Computed values

Within SevenNet-l3i5 (machine-learned potential), the (110) surface of orthorhombic TiPd martensite (9.6 Å film) is found to have an E_surf of 1.31 J/m².

Within LDA, the (110) surface of full-Heusler Ni₂MnSn (4.3 Å film) (remark: doubtful: it includes the strain energy of another functional's geometry) is found to have an E_surf of 1.89 J/m².

Within MACE-MPA-0 (machine-learned potential), the (010) surface of CdHgZnTe₃ in Imm2, orthorhombic (6.9 Å film) is found to have an E_surf of 0.16 J/m².

Within PET-OMAD-S (machine-learned potential), the (112̄0) surface of VMoN₂ in P6̄m2, hexagonal (4.2 Å film) is found to have an E_surf of 2.68 J/m².

Within SCAN, the (112̄0) surface of LiGaGe in P6₃mc, hexagonal (8.4 Å film) (remark: doubtful: it includes the strain energy of another functional's geometry) is found to have an E_surf of 0.77 J/m².

Within PBEsol, the (112̄0) surface of CoCu in P6̄m2, hexagonal (6.1 Å film) is found to have an E_surf of 2.31 J/m².

Within PBE, the (112̄0) surface of VNbCN in P3m1, trigonal (8.7 Å film) (remark: doubtful: it includes the strain energy of another functional's geometry) is found to have an E_surf of 2.74 J/m².

The (100) surface of Ti₂GeSi₃ in C2, monoclinic (8.4 Å film) was studied in MACE-MPA-0 (machine-learned potential), where its E_surf equals 1.67 J/m².

Within PET-OMat-S (machine-learned potential), the (110) surface of ZrSi₂ (zirconium disilicide) in Cmcm, orthorhombic (14.3 Å film) is found to have an E_surf of 1.70 J/m².

The (111) surface of L12 PdCu₃ (10.6 Å film) was studied in PBEsol, where its E_surf equals 1.64 J/m².

The (100) surface of TiNbGeSi₃ in C2, monoclinic (4.2 Å film) was studied in r2SCAN, where its E_surf equals 1.54 J/m².

Within PBE, the (110) surface of Sn₂F₃I in Cmcm, orthorhombic (12.2 Å film) (remark: doubtful: it includes the strain energy of another functional's geometry) is found to have an E_surf of 0.08 J/m².

The (11-20) surface of CuFeOSe in P3m1 (7.0 Å film) was studied in PBE (remark: not the ground state), where its E_surf equals 0.04 J/m².

The (110) surface of Ta₂CuAl in Pmmm, orthorhombic (9.3 Å film) was studied in LDA (VWN) (remark: doubtful: it includes the strain energy of another functional's geometry), where its E_surf equals 2.41 J/m².

The (112̄0) surface of GaBNSb in P3m1, trigonal (3.4 Å film) was studied in PET-OMAD-S (machine-learned potential), where its E_surf equals 0.19 J/m².

The (100) surface of PtNiSi₂ in Pmn2₁, orthorhombic (5.2 Å film) was studied in r2SCAN (remark: doubtful: it includes the strain energy of another functional's geometry), where its E_surf equals 1.74 J/m².

The (100) surface of ScNi₂Si₂ in I4/mmm, tetragonal (3.8 Å film) was studied in PBE, where its E_surf equals 1.76 J/m².

The (001) surface of ullmannite nickel antimonide sulfide (11.7 Å film) was studied in PET-OMat-S (machine-learned potential), where its E_surf equals 0.40 J/m².

Within PBE, the (001) surface of monoclinic InGaO3 in C2/m (11.9 Å film) is found to have an E_surf of 1.26 J/m².

Within revPBE, the (001) surface of B33 ZrNi in Cmcm, orthorhombic (10.2 Å film) (remark: doubtful: it includes the strain energy of another functional's geometry) is found to have an E_surf of 1.99 J/m².

Within PET-OMAD-S (machine-learned potential), the (112̄0) surface of Hg₂SeTe in P3m1, trigonal (4.4 Å film) is found to have an E_surf of 0.12 J/m².

Within SevenNet-0 (machine-learned potential), the (10-10) surface of Zr2NbN3 in P-3m1 (11.0 Å film) is found to have an E_surf of 1.85 J/m².

The (112̄0) surface of PbCdSSe in R3m, rhombohedral (4.2 Å film) was studied in BLYP (remark: doubtful: it includes the strain energy of another functional's geometry), where its E_surf equals 0.20 J/m².

Within PET-OMAD-S (machine-learned potential), the (112̄0) surface of Nb₃VC₂ in P3m1, trigonal (9.3 Å film) is found to have an E_surf of 3.05 J/m².

Within MEAM (force field), the (110) surface of L10 iron platinum (9.5 Å film) is found to have an E_surf of 2.76 J/m².

The (001) surface of HfTa₂Si₆ in C222, orthorhombic (19.9 Å film) was studied in r2SCAN, where its E_surf equals 2.50 J/m².

Within LDA, the (100) surface of Mo₂Ga₅ in P4/mbm, tetragonal (13.7 Å film) (remark: doubtful: it includes the strain energy of another functional's geometry) is found to have an E_surf of 1.83 J/m².

The (0001) surface of Nb₃Te₄ in P6₃/m, hexagonal (5.5 Å film) was studied in PBE, where its E_surf equals 0.68 J/m².

The (001) surface of RbLiF2 in C2/c (11.6 Å film) was studied in PBE (remark: doubtful: it includes the strain energy of another functional's geometry), where its E_surf equals 0.35 J/m².

Within PBEsol, the (112̄0) surface of TiNbRu₄Al₂ in R3̄m, rhombohedral (10.7 Å film) is found to have an E_surf of 2.69 J/m².

The (101) surface of bct Sn in I4/mmm (11.0 Å film) was studied in MACE-MPA-0 (machine-learned potential) (remark: doubtful), where its E_surf equals 0.30 J/m². Experimentally, Sn (I41/amd) has a mean surface energy of 0.673 J/m² (at melting point, in vacuum, zero creep).

The (0001) surface of Pt₂Si₃ in P6₃/mmc, hexagonal (6.0 Å film) was studied in PBE, where its E_surf equals 1.15 J/m².